DFT results

Crystal; Symmetry; Case; Functional; Remark; Result
AgCl3Li2; Immm, orthorhombic; -; BEEF-vdW; -; direction-averaged hole mass m_h (harmonic mean) 1.806 m₀
Cd7HgTe8; P3m1; -; DFT (r2SCAN); -; direction-averaged hole mass m_h (harmonic mean) 0.224 m₀
LaLuNb2O8; Cm, monoclinic; -; rMS-RPBEl; -; "direction-averaged hole mass m_h (harmonic mean) 2.186 m₀; ΔH_mix relative to LaNbO4 (Cmc21) and LuNbO4 (Cmc21) 9.119 meV atom⁻¹"
rock-salt SrO; Fm-3m; at 4 GPa; AM05; doubtful; direction-averaged hole mass m_h (harmonic mean) 0.818 m₀